Calculated properties

β1-Cu$_3$Al (space group Fm-3m, no. 225), J ∥ [10-1] on (111), single crystal, Fuchs-Sondheimer-type diffuse surfaces with p = 0
functional: r2SCAN + a Boltzmann size-effect model
remark: not checked against measurements; its bulk resistivity comes from a calculation that missed its lab check; the phonons aren't converged; the lattice has imaginary phonons at 295 K in one or more functionals
thin-film resistivity at 295 K and 5 nm thickness: 12.2 μΩ cm
thin-film resistivity at 295 K and 10 nm thickness: 8.30 μΩ cm
thin-film resistivity at 295 K and 20 nm thickness: 6.20 μΩ cm

fcc Ir (space group Fm-3m), averaged over orientations, single crystal with fully diffuse surfaces
functional: RPBE + a Boltzmann size-effect model
thin-film resistivity at 295 K and 5 nm thickness: 8.65 μΩ cm
thin-film resistivity at 295 K and 10 nm thickness: 6.82 μΩ cm
thin-film resistivity at 295 K and 20 nm thickness: 5.88 μΩ cm
thin-film resistivity at 295 K and 50 nm thickness: 5.33 μΩ cm

eta2-CuAl (space group C2/m, no. 12), (001) surface orientation, in-plane transport direction orthogonal to [010], no grain boundaries, purely diffuse surface scattering
functional: r2SCAN + a Boltzmann size-effect model
remark: not checked against measurements; its bulk resistivity comes from a calculation that missed its lab check
thin-film resistivity at 295 K and 5 nm thickness: 18.9 μΩ cm
thin-film resistivity at 295 K and 10 nm thickness: 12.9 μΩ cm
thin-film resistivity at 295 K and 20 nm thickness: 9.46 μΩ cm

Ag2 Ge1 Li1 (space group Fm-3m, no. 225), orientation-averaged, single crystal, diffuse surface scattering (p = 0)
functional: r2SCAN + spin-orbit coupling + a Boltzmann size-effect model
remark: not checked against measurements; its bulk resistivity comes from a calculation that missed its lab check; the phonons aren't converged
thin-film resistivity at 295 K and 5 nm thickness: 24.8 μΩ cm
thin-film resistivity at 295 K and 10 nm thickness: 19.2 μΩ cm
thin-film resistivity at 295 K and 20 nm thickness: 16.3 μΩ cm
thin-film resistivity at 295 K and 50 nm thickness: 14.6 μΩ cm

V3B4 (space group Immm), (001) top surface, current in that plane and perpendicular to [100], single crystal with fully diffuse surfaces
functional: r2SCAN + a Boltzmann size-effect model
remark: not checked against measurements; its bulk resistivity comes from a calculation that missed its lab check
thin-film resistivity at 295 K and 5 nm thickness: 18.8 μΩ cm
thin-film resistivity at 295 K and 10 nm thickness: 15.2 μΩ cm
thin-film resistivity at 295 K and 20 nm thickness: 13.2 μΩ cm

Au2 Be1 (space group I4/mmm, no. 139), (110) surface orientation, in-plane transport direction orthogonal to [1-10], no grain boundaries, purely diffuse surface scattering
functional: r2SCAN + a Boltzmann size-effect model
remark: not checked against measurements; its bulk resistivity comes from a calculation that missed its lab check
thin-film resistivity at 295 K and 5 nm thickness: 14.1 μΩ cm
thin-film resistivity at 295 K and 10 nm thickness: 11.4 μΩ cm
thin-film resistivity at 295 K and 20 nm thickness: 9.82 μΩ cm

CuAu3 (space group Pm-3m), (111) top surface, current in that plane and perpendicular to [10-1], single crystal with fully diffuse surfaces
functional: r2SCAN + a Boltzmann size-effect model
remark: not checked against measurements; its bulk resistivity comes from a calculation that missed its lab check
thin-film resistivity at 295 K and 5 nm thickness: 13.9 μΩ cm
thin-film resistivity at 295 K and 10 nm thickness: 9.67 μΩ cm
thin-film resistivity at 295 K and 20 nm thickness: 7.40 μΩ cm

L10 PtZn, J ∥ [100] on (001), single crystal, Fuchs-Sondheimer-type diffuse surfaces with p = 0
functional: r2SCAN + a Boltzmann size-effect model
remark: not checked against measurements; its bulk resistivity comes from a calculation that missed its lab check
thin-film resistivity at 295 K and 5 nm thickness: 20.1 μΩ cm
thin-film resistivity at 295 K and 10 nm thickness: 12.6 μΩ cm
thin-film resistivity at 295 K and 20 nm thickness: 8.27 μΩ cm

LiPdIn2 (space group Fm-3m), averaged over orientations, single crystal with fully diffuse surfaces
functional: PBEsol + a Boltzmann size-effect model
remark: not checked against measurements; its bulk resistivity comes from a calculation that missed its lab check
thin-film resistivity at 295 K and 5 nm thickness: 21.7 μΩ cm
thin-film resistivity at 295 K and 10 nm thickness: 16.0 μΩ cm
thin-film resistivity at 295 K and 20 nm thickness: 12.8 μΩ cm
thin-film resistivity at 295 K and 50 nm thickness: 10.9 μΩ cm

scandium monogermanide (ScGe) (space group Cmcm, no. 63), orientation-averaged, single crystal, diffuse surface scattering (p = 0)
functional: r2SCAN + a Boltzmann size-effect model
remark: not checked against measurements; its bulk resistivity comes from a calculation that missed its lab check
thin-film resistivity at 295 K and 5 nm thickness: 69.2 μΩ cm
thin-film resistivity at 295 K and 10 nm thickness: 52.5 μΩ cm
thin-film resistivity at 295 K and 20 nm thickness: 43.8 μΩ cm
thin-film resistivity at 295 K and 50 nm thickness: 38.9 μΩ cm

beta-MgPd3 (space group Pm-3m), (001) top surface, current along [100], single crystal with fully diffuse surfaces
functional: r2SCAN + a Boltzmann size-effect model
remark: not checked against measurements; its bulk resistivity comes from a calculation that missed its lab check
thin-film resistivity at 295 K and 5 nm thickness: 16.5 μΩ cm
thin-film resistivity at 295 K and 10 nm thickness: 12.8 μΩ cm
thin-film resistivity at 295 K and 20 nm thickness: 10.6 μΩ cm

Cd2 Lu1 (space group P6/mmm, no. 191), (11-20) surface orientation, in-plane transport direction orthogonal to [0001], no grain boundaries, purely diffuse surface scattering
functional: PBEsol + a Boltzmann size-effect model
remark: not checked against measurements; its bulk resistivity comes from a calculation that missed its lab check; the phonons aren't converged; the lattice has imaginary phonons at 295 K in one or more functionals
thin-film resistivity at 295 K and 5 nm thickness: 34.0 μΩ cm
thin-film resistivity at 295 K and 10 nm thickness: 25.8 μΩ cm
thin-film resistivity at 295 K and 20 nm thickness: 21.6 μΩ cm

Ag5 Ba1 (space group P6/mmm, no. 191), orientation-averaged, single crystal, diffuse surface scattering (p = 0)
functional: RPBE + a Boltzmann size-effect model
remark: not checked against measurements; its bulk resistivity comes from a calculation that missed its lab check
thin-film resistivity at 295 K and 5 nm thickness: 46.0 μΩ cm
thin-film resistivity at 295 K and 10 nm thickness: 36.3 μΩ cm
thin-film resistivity at 295 K and 20 nm thickness: 31.2 μΩ cm
thin-film resistivity at 295 K and 50 nm thickness: 28.3 μΩ cm

Cd3 In1 (space group Pm-3m, no. 221), orientation-averaged, single crystal, diffuse surface scattering (p = 0)
functional: RPBE + a Boltzmann size-effect model
remark: not checked against measurements; its bulk resistivity comes from a calculation that missed its lab check; the lattice has imaginary phonons at 295 K in one or more functionals
thin-film resistivity at 295 K and 5 nm thickness: 23.3 μΩ cm
thin-film resistivity at 295 K and 10 nm thickness: 18.7 μΩ cm
thin-film resistivity at 295 K and 20 nm thickness: 16.3 μΩ cm
thin-film resistivity at 295 K and 50 nm thickness: 15.0 μΩ cm

alpha-ThSi2-type lanthanum disilicide, J ∥ [1-10] on (110), single crystal, Fuchs-Sondheimer-type diffuse surfaces with p = 0
functional: r2SCAN + a Boltzmann size-effect model
remark: not checked against measurements; its bulk resistivity comes from a calculation that missed its lab check
thin-film resistivity at 295 K and 5 nm thickness: 36.6 μΩ cm
thin-film resistivity at 295 K and 10 nm thickness: 29.4 μΩ cm
thin-film resistivity at 295 K and 20 nm thickness: 25.6 μΩ cm

dizirconium silicide (Zr$_2$Si) (space group I4/mcm, no. 140), orientation-averaged, single crystal, diffuse surface scattering (p = 0)
functional: r2SCAN + spin-orbit coupling + a Boltzmann size-effect model
remark: not checked against measurements; its bulk resistivity comes from a calculation that missed its lab check
thin-film resistivity at 295 K and 5 nm thickness: 48.3 μΩ cm
thin-film resistivity at 295 K and 10 nm thickness: 36.9 μΩ cm
thin-film resistivity at 295 K and 20 nm thickness: 30.7 μΩ cm
thin-film resistivity at 295 K and 50 nm thickness: 27.1 μΩ cm